Calculated properties

Q: What does RPBE-D3(0) on r2SCAN+rVV10 geometries give for one Ne atom on free-standing monolayer 1H-MoS2 with two neighbouring S vacancies in the upper face (remark: r2SCAN+rVV10 missed its lab check on the few such cases measured; bonds of the sheet break open; new bonds form within the sheet; partly strain, at r2SCAN+rVV10's lattice constant)?
A: The energy of the penetration transition state with respect to the free gas is 7.50 eV and the barrier to pass through the sheet from the upper-side physisorption well is 7.55 eV.

Q: What does HSE06-D3(BJ) on r2SCAN+rVV10 geometries give for one CO molecule on free-standing monolayer h-BN with a pyrene-shaped 16-atom pore (four fused rings) whose 10 edge atoms are each terminated by one H (the relaxed defect's two sides differ, and one is called the upper) (remark: r2SCAN+rVV10 missed its lab check on the few such cases measured; partly strain, at r2SCAN+rVV10's lattice constant; only a gas that has settled in a well meets a barrier)?
A: The energy of the penetration transition state with respect to the free gas is -0.082 eV.

Q: What does r2SCAN+rVV10 give for one N2 molecule on free-standing graphene with a divacancy (remark: r2SCAN+rVV10 missed its lab check on the few such cases measured; bonds of the sheet break open; the gas bonds to the opening on its way, and may stay there; the molecule splits and forms again on the way; the molecule can also react with the sheet)?
A: The energy of the penetration transition state with respect to the free gas is 2.73 eV and the permeation barrier height E(TS) − E(physisorbed) is 2.87 eV.

Q: What does r2SCAN+rVV10 give for one O<sub>2</sub> molecule on a freestanding defect-free InSe single layer (remark: r2SCAN+rVV10 missed its lab check on the few such cases measured; the gas bonds to the opening on its way, and may stay there; the molecule can also react with the sheet)?
A: The energy of the penetration transition state with respect to the free gas is 2.77 eV and the permeation barrier height E(TS) − E(physisorbed) is 2.86 eV.